DFT results

Ga₂TeSe₂ in Cm by DFT-r2SCAN (remark: doubtful: it includes the strain energy of another functional's geometry) -> formation energy referenced to the C2/m phases of Ga₂Se₃ and Ga₂Te₃ 17.28 meV/atom
Ga₂Te₂Se in Cm by DFT-r2SCAN (remark: doubtful: it includes the strain energy of another functional's geometry) -> formation energy referenced to the C2/m phases of Ga₂Se₃ and Ga₂Te₃ 20.56 meV/atom
Ga4Te5Se in Cm by DFT (LDA) (remark: doubtful: the cell and its end members may not have kept one structure) -> formation energy referenced to the C2/m phases of Ga₂Se₃ and Ga₂Te₃ 15.08 meV/atom